Crystal, Symmetry, Functional, Remark, Formation enthalpy [eV per atom]
K2LiBiCl6, P4/mmm, PBEsol+D3(BJ), -, -1.7
VFeB, P-62m, MACE-MPA-0 (machine-learned potential), -, -0.6
TaOTe, Pmn21, DFT-r2SCAN, doubtful: it includes the strain energy of another functional's geometry, -1.3
MnFe2Pt3, P2/m, DFT-PBE, -, -0.2
NbSSe, P-3m1, PW91, doubtful: it includes the strain energy of another functional's geometry, -1.0
TiTa2Nb3N6, P3m1, DFT-r2SCAN, -, -1.4
TaWSi4, Cmmm, r²SCAN+rVV10, doubtful: it includes the strain energy of another functional's geometry, -0.4
Ge2SiN4, Cc, DFT-PBEsol, doubtful, -0.4
Mg4TiSnO8, P2/m, MACE-MPA-0+D3(BJ) (machine-learned potential), -, -2.8
NiHf2O5, Cmcm, PBE+U, -, -3.3
ordered W0.5Mo0.5GeSi, Amm2, MACE-MPA-0 (machine-learned potential), -, -0.2
Li2Ag4S3, P-3m1, r²SCAN+D3(BJ), doubtful: it includes the strain energy of another functional's geometry, -0.4